strontium calcium iron nitride (SrCaFeN2) [C2/m, no. 12], on the lattice of BaCaFeN2 by DFT-PBEsol → near-Fermi-level density of states (DOS, window half-width ≈ 0.2 eV) 0.247 states/eV per atom, spin polarization near the Fermi level 21.85 %, largest on-site spin moment 1.398 μ_B
Gd2CoAl4Si2 [I4/mmm] by DFT-PBEsol → near-Fermi-level density of states (DOS, window half-width ≈ 0.2 eV) 0.376 states/eV per atom, spin polarization near the Fermi level -27.22 %, largest on-site spin moment 6.830 μ_B
molybdenum iron boride (MoFe2B4) [Immm, no. 71], +1% biaxial strain in the (001) plane by DFT-r2SCAN → near-Fermi-level density of states (DOS, window half-width ≈ 0.2 eV) 0.446 states/eV per atom, spin polarization near the Fermi level -25.14 %, largest on-site spin moment 1.492 μ_B, energy relative to the unstrained structure 2.919 meV atom⁻¹, mean in-plane stress (negative in compression) 5.688 GPa
SbGa2NAs2 [Imm2, no. 44] by DFT (LDA) → near-Fermi-level density of states (DOS, window half-width ≈ 0.2 eV) 0.316 states/eV per atom
V4CuNi3 intermetallic [Fmm2, no. 42], +1.5% biaxial strain in the (001) plane by DFT (LDA) → near-Fermi-level density of states (DOS, window half-width ≈ 0.2 eV) 1.192 states/eV per atom
U4Ir4TlIn intermetallic [P4/m, no. 83], +2.25% biaxial strain in the (001) plane, other dimensions held by DFT-r2SCAN → near-Fermi-level density of states (DOS, window half-width ≈ 0.2 eV) 1.203 states/eV per atom, spin polarization near the Fermi level 44.78 %, largest on-site spin moment 1.916 μ_B
Pb2H3Br [P-3m1, no. 164] by WC → near-Fermi-level density of states (DOS, window half-width ≈ 0.2 eV) 0.054 states/eV per atom
molybdenum niobium arsenide (MoNbAs3) [C2/m, no. 12] by DFT-HSE06 → near-Fermi-level density of states (DOS, window half-width ≈ 0.2 eV) 0.327 states/eV per atom